- gallium nitride (GaN) [P63mc], ordered alloy with Be substituting for 1 of 8 Ga atoms, B4 parent lattice, cell formula Ga7BeN8, cell symmetry P3m1, total charge 0, tensile axis [0001], uniaxial stress conditions: r²SCAN Be-N bond length (most elongated bond of this type) under a tensile strain of 9.4% 2.223 Å, Be-N bond length (most elongated bond of this type) under a tensile strain of 9.7% 2.355 Å, Be-N bond length (most elongated bond of this type) under a tensile strain of 10% 2.740 Å, Be-N bond length (most elongated bond of this type) under a tensile strain of 12.5% 3.058 Å